compound	system	method	remark	tr(ε$_{∞}$)/3
P21/c monoclinic phase of Hf$_{0.5}$Zr$_{0.5}$O$_{2}$ with Ge dopants on 3.12% of cation sites and Ti co-dopants on 3.12%	stress-free, one quasi-random Hf15Zr15GeTiO64 cell	DFT-LDA	not checked against measurements	5.20